First-principles data

Fe3Si (Fm-3m); MACE-MPA-0 (machine-learned potential); bulk modulus 197 GPa
GaHf$_{2}$Nb (#63); r2SCAN; bulk modulus 129 GPa
double perovskite Ba2CdWO6 (Fm-3m); SevenNet-l3i5 (machine-learned potential); bulk modulus 117 GPa
Fe2Pt2CoNi2 (C2/m); PET-OMat-S (machine-learned potential); bulk modulus 159 GPa